Simulation summary

the elementary step CH₃CH₂CHC* + * → CH₃CHCHC* + H* on Ir(100) was studied in rev-vdW-DF2 (remark: this method missed its lab check), where its forward activation barrier from the adsorbed reactant equals 0.58 eV.